Computed values

A Ga atom (bonded to 4 O at 1.79 to 1.87 Å) in a-InGaZnO4 model prepared by cooling at 270 K/ps (sample 4, generated by quenching, no defect introduced) was studied in LAK on r2SCAN geometries (remark: such values missed their lab check; a learned potential made the glass), where its quadrupole coupling C_Q of ⁷¹Ga equals -17.3 MHz.